Calculated properties

tetragonal BaWS$_4$ (space group I4$_1$/a)
functional: PBEsol
average electron effective mass: 1.29 m₀

monoclinic ordered CuIn$_{0.5}$Al$_{0.5}$O$_2$ (space group P2/m)
functional: vdW-DF-C09
average electron effective mass: 0.52 m₀